Simulation summary

Ru5Si3 (Pbam), spin-orbit: if heavy by r2SCAN => logarithmic mean energy of the phonons that couple in r2SCAN, with any correction for spin-orbit coupling 16.1 meV, London penetration depth without defects in r2SCAN, with any correction for spin-orbit coupling 84 nm, coherence length without defects in r2SCAN, with any correction for spin-orbit coupling 43 nm, spread of the superconducting gap over the Fermi surface in r2SCAN, with any correction for spin-orbit coupling 36 %, product of λ and the phonons' mean square energy in r2SCAN, with any correction for spin-orbit coupling 322 meV²
CoNi3Be5 (P-31m) by r2SCAN => formation energy -0.38 eV/atom